Simulation summary

HSE06 run on rhombohedral KBOC (K3B6O10Cl) (R3m), neutral missing K atom, periodic cell with 60 atoms (remark: doubtful) finished: net μ_spin per cell = 1 μ_B
TASK run on orthorhombic calcium thiosilicate (Ca2SiS4) (Ama2), neutral Si antisite on the S site (5-fold site), periodic cell with 28 atoms finished: net μ_spin per cell = 2 μ_B, maximum site-projected spin moment = 0.520 μ_B